DFT results

* LaMn3Ti4O12 (Im-3): r²SCAN+U maximum oxygen nuclear quadrupole resonance (NQR) frequency 0.185 MHz
* LiTlZrBr₆ (P3̄1c): r²SCAN+rVV10 maximum zirconium nuclear quadrupole resonance (NQR) frequency 0.903 MHz, principal component of the electric field gradient at the bromine site 13.7 ×10²¹ V/m², asymmetry parameter of the electric field gradient at Br 0.31, Br quadrupolar coupling constant CQ (absolute value) 102 MHz, maximum bromine nuclear quadrupole resonance (NQR) frequency 52.0 MHz
* Cs₂RbIrBr₆ (Fm3̄m): r²SCAN+rVV10 maximum bromine nuclear quadrupole resonance (NQR) frequency 144 MHz
* RbSrIrH6 (F-43m): r²SCAN maximum hydrogen nuclear quadrupole resonance (NQR) frequency 0.061 MHz
* Cs₂PbZnCl₆ (Fm3̄m): r²SCAN+rVV10 maximum chlorine nuclear quadrupole resonance (NQR) frequency 10.9 MHz
* Rb2LiBiCl6 (Fm-3m): r²SCAN+rVV10 maximum chlorine nuclear quadrupole resonance (NQR) frequency 9.07 MHz
* Sr2RhTiO6 (Fm-3m): r²SCAN maximum oxygen nuclear quadrupole resonance (NQR) frequency 1.51 MHz
* elpasolite (NH₄)₂NaCrF₆: r²SCAN+U maximum hydrogen nuclear quadrupole resonance (NQR) frequency 0.168 MHz, principal component of the electric field gradient at the fluorine site 7.69 ×10²¹ V/m², asymmetry parameter of the electric field gradient at F 0.00
* A-site-ordered perovskite LaMn₃Cr₄O₁₂: r²SCAN+U maximum oxygen nuclear quadrupole resonance (NQR) frequency 1.03 MHz
* Sr₂GaVO₆ (Fm3̄m): r²SCAN maximum oxygen nuclear quadrupole resonance (NQR) frequency 1.09 MHz
* NaEuAlH₆ (F4̄3m): r²SCAN maximum hydrogen nuclear quadrupole resonance (NQR) frequency 0.027 MHz
* K₂LaNpO₆ (Fm3̄m): r²SCAN maximum oxygen nuclear quadrupole resonance (NQR) frequency 0.517 MHz